Computed values

At the r2SCAN level, Sr2GeSiN4 (I-4) shows a formation energy of -1.02 eV atom⁻¹. At the r2SCAN level, ScTa2Ga4 (I4/mmm) shows a formation energy of -0.42 eV atom⁻¹. According to r2SCAN, trigonal HgMnSeTe (P3m1) (remark: not the ground state) has a formation energy of -0.47 eV atom⁻¹. According to MACE-MPA-0 (machine-learned potential), tetragonal Hf₂NiTi (P4mm) has a formation energy of -0.18 eV atom⁻¹. At the SevenNet-l3i5 (machine-learned potential) level, tetragonal Ag₂HgSe₄Sn (I4̄2m) shows a formation energy of -0.25 eV atom⁻¹. At the LDA level, tetragonal NiP₂Y (I4̄m2) shows a formation energy of -1.17 eV atom⁻¹. At the LDA level, tetragonal Ga₂In₅Sb₇ (I4̄m2) (remark: doubtful: it includes the strain energy of another functional's geometry) shows a formation energy of -0.07 eV atom⁻¹. At the PET-OMat-S (machine-learned potential) level, trigonal Ag₂AuPd₉ (P3̄m1) shows a formation energy of -0.05 eV atom⁻¹.